Calculated properties

[SCAN+rVV10] monoclinic ZrNbIr₁₀ (C2/m): energy of formation = -0.47 eV per atom